{"formula": "Sc5HfN5", "sg": "C2/m, monoclinic", "case": "at 9 GPa", "xc": "WC", "N(E) within ~0.4 eV of EF [states/eV per atom]": 0.274}
{"formula": "B2SbAs", "sg": "Cm, monoclinic", "case": "+3% uniaxial strain along [100], other dimensions held", "xc": "r2SCAN", "electron effective mass m* [m_e]": 0.29}
{"formula": "HfSn2Se3S3", "sg": "R3", "xc": "rev-vdW-DF2", "calculated bandgap [eV]": 0.30}
{"formula": "ordered Cu2Zn0.5Cd0.5SiS2Se2", "sg": "P1, triclinic", "case": "+1% uniaxial strain along [010]", "xc": "HSE06", "calculated Eg (direct) [eV]": 1.984}
{"formula": "CaOsCoC2", "sg": "I-4m2", "xc": "HSE06", "formation energy per atom [eV per atom]": 0.24}
{"formula": "Ga3N2As", "sg": "R32", "xc": "rVV10", "volume per atom [Å³ per atom]": 21.2}
{"formula": "Pd3Fe7", "sg": "C2/m", "case": "spins alternating (010) planes", "xc": "r²SCAN+rVV10", "N(E) within ~0.4 eV of EF [states/eV per atom]": 0.921, "highest spin magnetic moment among all atomic sites [Bohr magnetons]": 3.129}
{"formula": "LiLa2RuO6", "sg": "C2/m", "xc": "HSE06", "lattice parameter a [Å]": 9.631, "b-axis lattice constant [Å]": 5.482, "c lattice constant [Å]": 5.594, "ρ [g/cm³]": 6.635, "average nearest-neighbor distance ⟨dNN⟩ [Å]": 2.032, "β (conventional cell) [deg]": 125.3}
{"formula": "Na2SiMoN4", "sg": "I-4, tetragonal", "case": "+4.5% biaxial strain in the (001) plane", "xc": "AM05", "electron effective mass m* [m_e]": 1.06}
{"formula": "RuAgPtNiAl4", "sg": "Pmmm, orthorhombic", "xc": "LDA", "calculated bandgap [eV]": 0.00}
{"formula": "Hf2Rh2Zn", "sg": "Immm, orthorhombic", "xc": "PBEsol+DMFT", "maximum dynamically screened moment of a d shell in the paramagnetic state [Bohr magnetons]": 0.000, "largest equal-time local magnetic moment of any d shell [Bohr magnetons]": 1.190, "quasiparticle mass enhancement 1/Z": 1.021}
{"formula": "Ag7Cu", "sg": "Fm-3m", "xc": "SevenNet-0 (machine-learned potential)", "remark": "without LO-TO splitting", "maximum zone-center phonon frequency (no LO-TO splitting) [cm-1]": 173}
{"formula": "CuGa2PSe2", "sg": "I-4m2, tetragonal", "xc": "r2SCAN", "formation energy per atom [eV per atom]": -0.55}
{"formula": "CsCrTe2", "sg": "R3m, rhombohedral", "xc": "r2SCAN", "net magnetic moment μ [μB/atom]": 0.75}
{"formula": "Ga4Y3N7", "sg": "R3m, rhombohedral", "xc": "PBEsol", "volume per atom [Å³ per atom]": 11.5}
{"formula": "TiNiSi3", "sg": "Cmmm, orthorhombic", "case": "on the lattice of ZrNiSi3", "xc": "BEEF-vdW", "N(E) within ~0.2 eV of EF [states/eV per atom]": 0.322}